Computed values

r2SCAN+rVV10 run on 2H-NbSe2 in P63/mmc finished: magnetic moment = 0.29 μB per atom
r2SCAN+rVV10 run on CsRb2K2P4 in C2/m finished: magnetic moment = 0.00 μB per atom
r2SCAN+U run on FeF2 in C2/m finished: magnetic moment = 0.44 μB per atom; vs experiment: FeF2 (amorphous): saturation moment per atom 1.3 μB (film, approximate; saturated at high field, below 21 K, magnetization)
DFT-r2SCAN run on CeNiSb2 in P21/m finished: magnetic moment = 0.01 μB per atom